BiAgP2O7 [P2_1/c]
functional: r2SCAN
P–O nearest-neighbor distance: 1.51 Å
Bi–O nearest-neighbor distance: 2.23 Å
Ag–O nearest-neighbor distance: 2.33 Å